Simulation summary

Hf3TaSn2 [P-3m1] by GGA-PBEsol → formation energy -0.28 eV per atom
Li2AgAuAs4 [P1] by PET-MAD-S 1.6 (machine-learned potential) → formation energy -0.25 eV per atom
Rh5Pt4 [I4/mmm] by N12 (remark: doubtful: it includes the strain energy of another functional's geometry) → formation energy -0.01 eV per atom
Sr2RhCdN [P4/mmm] by MACE-MPA-0 (machine-learned potential) → formation energy -0.42 eV per atom